Computed values

| crystal | space group | case | method | remark | result |
|---|---|---|---|---|---|
| clean Rh(111) | - | surface Rh atom (bonded to 9 Rh, and to Cl and Si of the adsorbate; 0.1 Å above the adsorbate-free surface's top heavy atom) beside reacted SiHCl3 (split into Cl2Si (on Rh), H (on Rh) and Cl (on Rh)), coverage 1.01 per nm² | r²SCAN ΔSCF on r²SCAN+rVV10 geometries | its lab check passed, but had no case like this; other products may be lower | Rh 3d5/2 binding energy (referenced to the Fermi level, calibrated to one measured line) 306.96 eV; Rh 3d5/2 chemical shift referenced to the substrate's own Rh 3d5/2 line -0.26 eV; initial-state Rh 3d5/2 chemical shift referenced to the substrate signal -0.34 eV; final-state contribution to the Rh 3d5/2 core-level shift relative to the substrate peak 0.08 eV |
| the reaction SiH3SiHSiH3* → SiH3SiH* + SiH3* on Si-terminated HfSi(210) (axes b < c < a) | - | - | harmonic transition-state theory on rev-vdW-DF2 | this method missed its lab check on barriers | decadic logarithm of the forward rate coefficient in s⁻¹ at 200 °C 7.9; decadic logarithm of the forward rate coefficient in s⁻¹ at 300 °C 8.7; decadic logarithm of the forward rate coefficient in s⁻¹ at 400 °C 9.3 |
| W-doped InGaZnO4 (R3m, 4% of Ga sites, 4.9×10²⁰ cm⁻³) | - | crystal with Ga and Zn in separate layers, periodic array of neutral dopants, at the undoped r2SCAN lattice, site symmetry 3m, no spin-orbit coupling | r²SCAN | not checked against measurements; another form is close in energy, and other methods may prefer it | mean position of the second-lowest majority-spin-channel W-d state in the conduction band with respect to the valence-band top 3.61 eV; lower edge of the second-lowest majority-spin W d resonance in the conduction band relative to the valence band maximum 3.47 eV; top of the second-lowest majority-spin W d-derived conduction-band level, measured from the valence band maximum 3.71 eV; fractional occupancy of the second-lowest W d-derived level in the conduction band, majority spin 0.0 %; fraction on the tungsten atom of the second-lowest majority-spin W d level in the conduction band 52 % |
| lone vanadium adatom on suspended monolayer 1H-MoSe2 with one Mo vacancy and its entire first Se coordination shell of six atoms also vacant | - | at its deepest site | r²SCAN+rVV10 | - | d⊥ from the sheet mid-plane 0.00 angstrom; V Bader charge 1.14 e; Hirshfeld spin moment of V 1.40 μ_B; total magnetization 1 μ_B; minimum V–Se distance 2.51 angstrom; minimum V–Mo distance 2.62 angstrom |
| amorphous La2Si2O7 | - | reaction Si-O + H2S → Si-SH + H-O of one molecule with one Si-O bond, at one 1.61 Å bond picked for a low transition state, with the attacked Si bonded to 4 O, and the leaving O to 1 Si and 2 La at angles of 99° and 109° to the bond | PBE0-D3(BJ) on r²SCAN+rVV10 geometries | a learned potential made the glass; the attacked bond doesn't fully break | calculated Eg (Γ point, TS) 6.32 eV; calculated Eg (supercell, Γ, product state) 5.99 eV |
| alpha-Al2O3 | R-3c | Cl on O's site next to Y on Al's site, charge 0, spin 1/2, about C1 symmetry, nucleus: Al with 6 O at 1.83 to 2.02 Å, 2.89 Å from the atom with the most spin | HSE | this charge is never the stable one; the isotropic part lacks core polarization | a_iso(²⁷Al) 19.5 MHz; axial part b of the aluminum-27 hyperfine interaction (A∥ = A_iso + 2b) 0.40 MHz |
| amorphous ternary oxide containing indium and zinc in a mole ratio of 2 to 1 | - | In atom (bonded to 5 O at 2.04 to 2.18 Å), defect-free, quenched sample 5 | LAK on r²SCAN geometries | such values missed their lab check, which had only other elements; a learned potential made the glass; the sign means little, as η is near 1 | ¹¹⁵In quadrupole coupling C_Q (eQV_zz/h) 182 MHz |
| pristine GaN(10-10) | - | Ga atom (in CH3Ga; bonded to C, and to 2 N and Ga of the surface) of reacted GaMe3 (split into CH3Ga (on Ga and N) and 2 × CH3 (on Ga)), coverage 1.01 per nm² | r²SCAN on r²SCAN+rVV10 geometries | other products may be lower | Bader effective charge of gallium in the ground state 1.40 e; final-state Bader charge of Ga, including the core-hole charge 1.62 e; adsorbate's uptake of Bader electrons in response to core ionisation (overstates the charge transfer) 0.46 |